At the r2SCAN with HSE06 band edges level, Si(Al) in aluminum nitride AlN (chemical potentials referenced to the elemental phases) (remark: not checked against measurements) shows a defect formation energy with EF halfway between the VBM and CBM of 0.71 eV and a most stable charge state with the Fermi level at midgap of 1 e.

According to rev-vdW-DF2 with HSE06 band edges, Cr(i) in anatase TiO2 (space group No. 141) (chemical potentials referenced to the elemental phases) (remark: a lower state may be missing; not checked against measurements) has a defect formation energy with EF halfway between the VBM and CBM of -4.30 eV and a most stable charge state with the Fermi level at midgap of 4 e.

At the rev-vdW-DF2 with HSE06 band edges level, Be on B's site in BN (space group F-43m) (with the pure elements as reservoirs) (remark: not checked against measurements) shows a defect formation energy with EF halfway between the VBM and CBM of 0.49 eV and a most stable charge state with the Fermi level at midgap of -1 e.

According to HSE, Cu(i) in tungsten oxide WO3 (space group No. 14) (chemical potentials referenced to the elemental phases) (remark: a lower state may be missing; not checked against measurements) has a defect formation energy with EF halfway between the VBM and CBM of -0.82 eV, a most stable charge state with the Fermi level at midgap of 2 e, a ΔEf(q = +3) with the Fermi energy at the VBM of -5.36 eV, a ΔEf(q = +2) with the Fermi energy at the VBM of -3.94 eV and a ΔEf(q = +1) with the Fermi energy at the VBM of -1.82 eV.

According to HSE, Ni(Si) in β-SiC (chemical potentials referenced to the elemental phases) (remark: a hybrid suits this metal reservoir poorly; not checked against measurements) has a defect formation energy with EF halfway between the VBM and CBM of 4.42 eV, a most stable charge state with the Fermi level at midgap of -1 e, a ΔEf(q = +2) with the Fermi energy at the VBM of 3.98 eV, a ΔEf(q = +1) with the Fermi energy at the VBM of 4.09 eV, a ΔEf(q = 0) with the Fermi energy at the VBM of 4.59 eV and a ΔEf(q = -1) with the Fermi energy at the VBM of 5.53 eV.

At the rev-vdW-DF2 with HSE06 band edges level, Mo(i) in Ge (chemical potentials referenced to the elemental phases) (remark: an unsure finite-size correction; a lower state may be missing; not checked against measurements) shows a defect formation energy with EF halfway between the VBM and CBM of 3.77 eV and a most stable charge state with the Fermi level at midgap of 0.00 e.

According to rev-vdW-DF2 with HSE06 band edges, Ga on Ge's site in alpha-GeTe (space group R3m) (with the pure elements as reservoirs) (remark: not checked against measurements) has a defect formation energy with EF halfway between the VBM and CBM of -0.31 eV and a most stable charge state with the Fermi level at midgap of -1 e.

According to rev-vdW-DF2 with HSE06 band edges, B(Hf) in monoclinic HfO2 (space group No. 14) (chemical potentials referenced to the elemental phases) (remark: not checked against measurements) has a defect formation energy with EF halfway between the VBM and CBM of 5.29 eV and a most stable charge state with the Fermi level at midgap of -1 e.

According to r2SCAN with HSE06 band edges, Ru on Al's site in α-Al2O3 (space group R-3c) (with the pure elements as reservoirs) (remark: not checked against measurements) has a defect formation energy with EF halfway between the VBM and CBM of 7.08 eV and a most stable charge state with the Fermi level at midgap of 0.00 e.

According to r2SCAN with HSE06 band edges, W(Ga) in ordered Ga0.125Al0.875N (space group No. 8) (ordered alloy, chemical potentials referenced to the elemental phases) (remark: not checked against measurements) has a defect formation energy with EF halfway between the VBM and CBM of 3.26 eV and a most stable charge state with the Fermi level at midgap of 1 e.

At the r2SCAN with HSE06 band edges level, Hf on Zr's site in ZrO2 (space group P42/nmc) (with the pure elements as reservoirs) (remark: not checked against measurements) shows a defect formation energy with EF halfway between the VBM and CBM of -0.10 eV and a most stable charge state with the Fermi level at midgap of 0.00 e.

According to r2SCAN with HSE06 band edges, Na(Mg) in magnesium oxide MgO (chemical potentials referenced to the elemental phases) (remark: not checked against measurements) has a defect formation energy with EF halfway between the VBM and CBM of 2.70 eV and a most stable charge state with the Fermi level at midgap of -1 e.

At the HSE level, C(i) in α-Si3N4 (chemical potentials referenced to the elemental phases) (remark: a lower state may be missing; not checked against measurements) shows a defect formation energy with EF halfway between the VBM and CBM of 6.40 eV, a most stable charge state with the Fermi level at midgap of 0.00 e, a ΔEf(q = +2) with the Fermi energy at the VBM of 2.65 eV, a ΔEf(q = +1) with the Fermi energy at the VBM of 4.31 eV, a ΔEf(q = 0) with the Fermi energy at the VBM of 6.40 eV and a ΔEf(q = -1) with the Fermi energy at the VBM of 9.51 eV.

According to HSE, O(i) in 2H-WSe2 (chemical potentials referenced to the elemental phases) (remark: a lower state may be missing; not checked against measurements) has a defect formation energy with EF halfway between the VBM and CBM of 0.17 eV, a most stable charge state with the Fermi level at midgap of 0.00 e and a ΔEf(q = 0) with the Fermi energy at the VBM of 0.17 eV.

At the r2SCAN with HSE06 band edges level, Mg on Ga's site in zinc-blende GaP (space group F-43m) (with the pure elements as reservoirs) (remark: not checked against measurements) shows a defect formation energy with EF halfway between the VBM and CBM of 0.07 eV and a most stable charge state with the Fermi level at midgap of -1 e.

According to r2SCAN with HSE06 band edges, Pb(Si) in ordered Ge0.25Si0.75 (space group No. 115) (at the 2g position of the ordered alloy, a site surrounded by 2 Si and 2 Ge atoms at 2.38 Å on average, with chemical potentials set to their elemental values) (remark: not checked against measurements) has a defect formation energy with EF halfway between the VBM and CBM of 1.18 eV and a most stable charge state with the Fermi level at midgap of 0.00 e.

According to r2SCAN with HSE06 band edges, Sn on As's site in CuAu-ordered GaAlAs2 (space group P-4m2) (an ordered alloy, with the pure elements as reservoirs) (remark: not checked against measurements) has a defect formation energy with EF halfway between the VBM and CBM of 2.13 eV and a most stable charge state with the Fermi level at midgap of -1 e.

At the r2SCAN+rVV10 with HSE06 band edges level, Ta(Ge) in α-GeSe (space group No. 62) (under the most favourable growth conditions for the dopant, Δμ_Ta = -1.91 eV and Δμ_Ge = 0 eV relative to the elemental phases) (remark: not checked against measurements) shows a defect formation energy with EF halfway between the VBM and CBM of 3.01 eV.

According to HSE, interstitial Cu in zinc-blende ZnSe (space group F-43m) (with the pure elements as reservoirs) (remark: a lower state may be missing; not checked against measurements) has a defect formation energy with EF halfway between the VBM and CBM of 1.02 eV, a most stable charge state with the Fermi level at midgap of 1 e and a ΔEf(q = +1) with the Fermi energy at the VBM of -0.19 eV.

According to rev-vdW-DF2 with HSE06 band edges, B(i) in zinc oxide ZnO (chemical potentials referenced to the elemental phases) (remark: a lower state may be missing; an unsure finite-size correction; not checked against measurements) has a defect formation energy with EF halfway between the VBM and CBM of -1.01 eV and a most stable charge state with the Fermi level at midgap of 3 e.

At the HSE level, Ni(i) in t-Te (chemical potentials referenced to the elemental phases) (remark: an unsure finite-size correction; a lower state may be missing; a hybrid suits this metal reservoir poorly; not checked against measurements) shows a defect formation energy with EF halfway between the VBM and CBM of 0.36 eV, a most stable charge state with the Fermi level at midgap of 1 e, a ΔEf(q = +1) with the Fermi energy at the VBM of 0.00 eV and a ΔEf(q = 0) with the Fermi energy at the VBM of 0.49 eV.

According to HSE, Mg(Mo) in molybdenite (MoS2) (space group No. 194) (chemical potentials referenced to the elemental phases) (remark: a hybrid suits this metal reservoir poorly; not checked against measurements) has a defect formation energy with EF halfway between the VBM and CBM of 3.38 eV, a most stable charge state with the Fermi level at midgap of -1 e, a ΔEf(q = 0) with the Fermi energy at the VBM of 3.91 eV, a ΔEf(q = -1) with the Fermi energy at the VBM of 4.11 eV and a ΔEf(q = -2) with the Fermi energy at the VBM of 4.99 eV.

According to r2SCAN with HSE06 band edges, Mn(Ge) in zinc-blende Ge0.5Si0.5 (space group No. 216) (chemical potentials referenced to the elemental phases) (remark: not checked against measurements) has a defect formation energy with EF halfway between the VBM and CBM of 1.80 eV and a most stable charge state with the Fermi level at midgap of 0.00 e.

According to r2SCAN with HSE06 band edges, interstitial Na in zinc-blende AlP (space group F-43m) (with the pure elements as reservoirs) (remark: a lower state may be missing; not checked against measurements) has a defect formation energy with EF halfway between the VBM and CBM of 0.99 eV and a most stable charge state with the Fermi level at midgap of 1 e.

At the r2SCAN with HSE06 band edges level, interstitial Al in zinc-blende GaAs (space group F-43m) (with the pure elements as reservoirs) (remark: a lower state may be missing; the guest may have taken a host atom's site; not checked against measurements) shows a defect formation energy with EF halfway between the VBM and CBM of 2.29 eV and a most stable charge state with the Fermi level at midgap of 1 e.

At the HSE level, Pb(W) in 2H-WS2 (chemical potentials referenced to the elemental phases) (remark: a hybrid suits this metal reservoir poorly; not checked against measurements) shows a defect formation energy with EF halfway between the VBM and CBM of 6.88 eV, a most stable charge state with the Fermi level at midgap of -1 e, a ΔEf(q = -1) with the Fermi energy at the VBM of 7.68 eV and a ΔEf(q = -2) with the Fermi energy at the VBM of 8.75 eV.

At the HSE level, Ta(i) in cubic BAs (chemical potentials referenced to the elemental phases) (remark: a lower state may be missing; a hybrid suits this metal reservoir poorly; not checked against measurements) shows a defect formation energy with EF halfway between the VBM and CBM of 6.04 eV, a most stable charge state with the Fermi level at midgap of 1 e, a ΔEf(q = +2) with the Fermi energy at the VBM of 5.06 eV, a ΔEf(q = +1) with the Fermi energy at the VBM of 5.13 eV, a ΔEf(q = 0) with the Fermi energy at the VBM of 6.13 eV and a ΔEf(q = -1) with the Fermi energy at the VBM of 7.66 eV.

According to rev-vdW-DF2 with HSE06 band edges, O(N) in anosovite-type Ta3N5 (8f site, CN = 3 (Ta), mean bond length 2.01 Å, with elemental-phase reservoirs) (remark: not checked against measurements) has a defect formation energy with EF halfway between the VBM and CBM of -3.37 eV and a most stable charge state with the Fermi level at midgap of 1 e.

At the r2SCAN with HSE06 band edges level, C on O's site in rutile SnO2 (space group P42/mnm) (with the pure elements as reservoirs) (remark: an unsure finite-size correction; not checked against measurements) shows a defect formation energy with EF halfway between the VBM and CBM of 4.37 eV and a most stable charge state with the Fermi level at midgap of 4 e.

At the rev-vdW-DF2 with HSE06 band edges level, Sb on Te's site in ZnTe (space group F-43m) (with the pure elements as reservoirs) (remark: not checked against measurements) shows a defect formation energy with EF halfway between the VBM and CBM of 0.98 eV and a most stable charge state with the Fermi level at midgap of -1 e.

According to r2SCAN with HSE06 band edges, Zn(Cd) in hawleyite (CdS) (chemical potentials referenced to the elemental phases) (remark: not checked against measurements) has a defect formation energy with EF halfway between the VBM and CBM of -0.23 eV and a most stable charge state with the Fermi level at midgap of 0.00 e.

According to rev-vdW-DF2 with HSE06 band edges, C(O) in monoclinic Ga2O3 (4i lattice site bonded to 3 Ga, mean bond length 1.87 Å, formation energies referenced to the elements in their standard phases) (remark: not checked against measurements) has a defect formation energy with EF halfway between the VBM and CBM of 6.58 eV and a most stable charge state with the Fermi level at midgap of 0.00 e.